First-principles data

## Sn3P4 (P63/m)
PET-OMAD-S (machine-learned potential) results
incompressibility: 38 GPa